DFT results

1. an O vacancy near the interface of amorphous Al2O3 on amorphous SiO2, 4.1 Å into the amorphous Al2O3 from interface 2, at a site bonded to 3 Al: HISS (remark: one site in one model; shallow levels aren't counted; includes a wider rearrangement of the stack; a lower structure may be missing) stable charge with the Fermi level at the VBM of amorphous Al2O3 2 e, stable charge with the Fermi level at the CBM of amorphous Al2O3 0.00 e